{"compound": "InGaZnO4 in the amorphous phase", "system": "O atom (bonded to 2 Ga and 1 Zn; 2.64 Å from the defect) at an O vacancy (charge +2; the missing O was bonded to 2 In and 1 Zn; nearest metals Zn at 2.1 Å, In at 2.2 Å, In at 2.4 Å, Ga at 3.1 Å and Ga at 3.4 Å)", "method": "HSE06 on r2SCAN geometries", "remark": "such values missed their lab check; a learned potential made the glass", "C_Q (e²qQ/h) of ¹⁷O [MHz]": 4.60}